| compound | symmetry | case | functional | result |
|---|---|---|---|---|
| Ba4Ca2NdAgHf8O24 | P1 | - | r2SCAN | bulk modulus 167 GPa |
| Cd2TeS | R3m, rhombohedral | carriers: both | HSE06 | electron mass in HSE06, in the lightest direction 0.14 mₑ; electron mass in HSE06, in the heaviest direction 0.14 mₑ; assured density-of-states mass of the electrons in HSE06 0.13 mₑ; complexity factor of the electrons in HSE06 0.9; assured complexity factor of the electrons in HSE06 0.9; least vertical distance from the electrons' band to the next, near its edge, in HSE06 2.23 eV |